{"formula": "OH-terminated amorphous SiO2 (4.1 OH nm⁻²)", "case": "band of the Si-O stretch of OH bonded to Si (the lower in wavenumber of 2 such; 2 modes per cell) at the reacting site after the step O-H* + Si(nPr)(OMe)3 → O-Si(OMe)3* + C3H8, A_cell = 1.5 nm²", "xc": "rev-vdW-DF2", "remark": "such values missed their lab check in r2SCAN+rVV10; one small patch, and a learned potential made the glass; the product may have lower forms", "harmonic vibrational frequency (intensity-weighted average) [1/cm]": 917}